First-principles data

When Au3Ga2Te4 (space group C2/c, monoclinic) is calculated with r2SCAN+rVV10, the centroid of the occupied Te 5s PDOS (E_F = 0) is -11.25 eV, the Te 5p electron count per atom (filled states) is 4.3 and the centroid of the occupied Te 5p PDOS (E_F = 0) is -2.84 eV.

We ran r2SCAN+rVV10 on La2AgGeSe5 (space group Cmc21) and found that its centroid of the occupied Ge 4s PDOS (E_F = 0) is -8.88 eV, its Ge 4p electron count per atom (filled states) is 2.2, its Se 4p electron count per atom (filled states) is 4.6 and its centroid of the occupied Se 4p PDOS (E_F = 0) is -3.51 eV.

We ran r2SCAN+U+rVV10 on Rb4Cu3PuCl12 (space group Fmmm, orthorhombic) and found that its centroid of the occupied Pu 5f PDOS (E_F = 0) is -1.87 eV, its Cl 3p electron count per atom (filled states) is 5.5 and its centroid of the occupied Cl 3p PDOS (E_F = 0) is -3.14 eV.

We ran r2SCAN+rVV10 on Ba2UTiTe7 (space group Pnma, orthorhombic) and found that its centroid of the occupied Ti 3d PDOS (E_F = 0) is -2.32 eV, its Te 5s electron count per atom (filled states) is 1.8, its centroid of the occupied Te 5s PDOS (E_F = 0) is -10.99 eV, its Te 5p electron count per atom (filled states) is 4.6 and its centroid of the occupied Te 5p PDOS (E_F = 0) is -2.58 eV.

When AcSi7P10 (space group P1, triclinic) is calculated with r2SCAN meta-GGA, the centroid of the occupied P 3p PDOS (E_F = 0) is -4.71 eV.

We ran r2SCAN+rVV10 on Sr2MnSbSe5 (space group Cmc2_1, orthorhombic) and found that its centroid of the occupied Se 4p PDOS (E_F = 0) is -2.31 eV.

When In2SnBi2 (space group C2/m, monoclinic) is calculated with r2SCAN+rVV10, the centroid of the occupied Sn 5p PDOS (E_F = 0) is -3.01 eV, the Bi 6s electron count per atom (filled states) is 1.9, the centroid of the occupied Bi 6s PDOS (E_F = 0) is -10.77 eV, the Bi 6p electron count per atom (filled states) is 3.0 and the centroid of the occupied Bi 6p PDOS (E_F = 0) is -2.84 eV.

We ran r2SCAN+rVV10 on AuInSb (space group P3m1) and found that its centroid of the occupied Sb 5s PDOS (E_F = 0) is -9.15 eV, its Sb 5p electron count per atom (filled states) is 3.3 and its centroid of the occupied Sb 5p PDOS (E_F = 0) is -3.10 eV.

We ran r2SCAN+rVV10 on K3Ce3TiSe8 (space group R-3m, rhombohedral) and found that its centroid of the occupied Ti 3d PDOS (E_F = 0) is -3.37 eV, its Se 4p electron count per atom (filled states) is 4.7 and its centroid of the occupied Se 4p PDOS (E_F = 0) is -2.87 eV.

We ran r2SCAN meta-GGA on Li2MnPuSe4 (space group P2/m, monoclinic) and found that its centroid of the occupied Se 4p PDOS (E_F = 0) is -2.60 eV.

We ran r2SCAN+rVV10 on Ba2In2SnBi4 (space group C2/m, monoclinic) and found that its centroid of the occupied Sn 5s PDOS (E_F = 0) is -6.50 eV, its Sn 5p electron count per atom (filled states) is 2.3, its centroid of the occupied Sn 5p PDOS (E_F = 0) is -2.97 eV, its Bi 6s electron count per atom (filled states) is 1.8, its centroid of the occupied Bi 6s PDOS (E_F = 0) is -10.94 eV and its Bi 6p electron count per atom (filled states) is 3.7.

We ran r2SCAN+rVV10 on Y3Bi2Sb (space group P-3m1, trigonal) and found that its centroid of the occupied Sb 5s PDOS (E_F = 0) is -9.30 eV, its Sb 5p electron count per atom (filled states) is 3.9 and its centroid of the occupied Sb 5p PDOS (E_F = 0) is -2.45 eV.

We ran r2SCAN+rVV10 on Pb4HgSe5 (space group I4/mmm) and found that its centroid of the occupied Se 4p PDOS (E_F = 0) is -2.48 eV.

We ran r2SCAN+rVV10 on Cu2SnTe3 (space group Imm2, orthorhombic) and found that its centroid of the occupied Te 5s PDOS (E_F = 0) is -12.03 eV, its Te 5p electron count per atom (filled states) is 4.5 and its centroid of the occupied Te 5p PDOS (E_F = 0) is -3.59 eV.

When VSiTe (space group P4/nmm, tetragonal) is calculated with r2SCAN+rVV10, the centroid of the occupied Te 5p PDOS (E_F = 0) is -3.19 eV.

When Cs2Tl3Bi (space group C2/c, monoclinic) is calculated with r2SCAN meta-GGA, the centroid of the occupied Bi 6s PDOS (E_F = 0) is -10.18 eV, the Bi 6p electron count per atom (filled states) is 3.5 and the centroid of the occupied Bi 6p PDOS (E_F = 0) is -1.54 eV.

When La6BiAs2S3 (space group C2/m, monoclinic) is calculated with r2SCAN+rVV10, the centroid of the occupied S 3p PDOS (E_F = 0) is -4.48 eV.

We ran r2SCAN+rVV10 on La2SbTe (space group P4/mmm, tetragonal) and found that its centroid of the occupied Sb 5p PDOS (E_F = 0) is -2.42 eV, its Te 5s electron count per atom (filled states) is 1.6, its centroid of the occupied Te 5s PDOS (E_F = 0) is -12.15 eV, its Te 5p electron count per atom (filled states) is 4.4 and its centroid of the occupied Te 5p PDOS (E_F = 0) is -3.91 eV.

When La6Ge2PS3 (space group C2/m, monoclinic) is calculated with r2SCAN+rVV10, the centroid of the occupied Ge 4p PDOS (E_F = 0) is -1.12 eV, the P 3p electron count per atom (filled states) is 3.8, the centroid of the occupied P 3p PDOS (E_F = 0) is -2.37 eV, the S 3p electron count per atom (filled states) is 4.6 and the centroid of the occupied S 3p PDOS (E_F = 0) is -4.08 eV.

When Y3Te2Se2 (space group C2/m, monoclinic) is calculated with r2SCAN+rVV10, the centroid of the occupied Se 4p PDOS (E_F = 0) is -4.53 eV.

We ran r2SCAN meta-GGA on CuGeAs2 (space group I-42d, tetragonal) and found that its centroid of the occupied As 4s PDOS (E_F = 0) is -10.98 eV, its As 4p electron count per atom (filled states) is 3.6 and its centroid of the occupied As 4p PDOS (E_F = 0) is -3.15 eV.

When CaBe2Ge2-type CeNi2As2 is calculated with r2SCAN meta-GGA, the centroid of the occupied As 4s PDOS (E_F = 0) is -11.79 eV, the As 4p electron count per atom (filled states) is 3.6 and the centroid of the occupied As 4p PDOS (E_F = 0) is -4.19 eV.

When Y8SiAs4S3 (space group R-3m, rhombohedral) is calculated with r2SCAN meta-GGA, the centroid of the occupied As 4p PDOS (E_F = 0) is -3.05 eV, the S 3p electron count per atom (filled states) is 4.7 and the centroid of the occupied S 3p PDOS (E_F = 0) is -5.00 eV.

When KYCuS3 (space group P21/m) is calculated with r2SCAN+rVV10, the centroid of the occupied S 3p PDOS (E_F = 0) is -2.10 eV.

We ran r2SCAN+rVV10 on In3BiSe (space group P2_1/m, monoclinic) and found that its centroid of the occupied Bi 6p PDOS (E_F = 0) is -2.83 eV, its Se 4p electron count per atom (filled states) is 4.5 and its centroid of the occupied Se 4p PDOS (E_F = 0) is -3.16 eV.

When Sn5SbTe4 (space group I4/mmm, tetragonal) is calculated with r2SCAN+rVV10, the centroid of the occupied Sb 5p PDOS (E_F = 0) is -2.69 eV, the Te 5s electron count per atom (filled states) is 1.8, the centroid of the occupied Te 5s PDOS (E_F = 0) is -11.53 eV, the Te 5p electron count per atom (filled states) is 4.3 and the centroid of the occupied Te 5p PDOS (E_F = 0) is -3.08 eV.

When Sn3Te3Se (space group P2_1/m, monoclinic) is calculated with r2SCAN+rVV10, the centroid of the occupied Te 5p PDOS (E_F = 0) is -2.52 eV, the Se 4p electron count per atom (filled states) is 4.4 and the centroid of the occupied Se 4p PDOS (E_F = 0) is -3.51 eV.

When copper antimony diselenide (space group Pm, monoclinic) is calculated with r2SCAN+rVV10, the centroid of the occupied Se 4p PDOS (E_F = 0) is -3.45 eV.

We ran r2SCAN+rVV10 on Ag2AsTeS4 (space group P1) and found that its centroid of the occupied Te 5s PDOS (E_F = 0) is -11.78 eV, its Te 5p electron count per atom (filled states) is 3.6, its centroid of the occupied Te 5p PDOS (E_F = 0) is -3.99 eV, its S 3p electron count per atom (filled states) is 4.6 and its centroid of the occupied S 3p PDOS (E_F = 0) is -3.23 eV.

When Ag2MgInSe4 (space group I-4) is calculated with r2SCAN+rVV10, the centroid of the occupied Se 4p PDOS (E_F = 0) is -2.34 eV.

When Ba2MgIn2Bi4 (space group C2/m, monoclinic) is calculated with r2SCAN+rVV10, the centroid of the occupied Bi 6s PDOS (E_F = 0) is -11.09 eV, the Bi 6p electron count per atom (filled states) is 4.0 and the centroid of the occupied Bi 6p PDOS (E_F = 0) is -2.57 eV.

We ran r2SCAN meta-GGA on Chevrel-phase LaMo6Se8 and found that its centroid of the occupied Se 4p PDOS (E_F = 0) is -3.51 eV.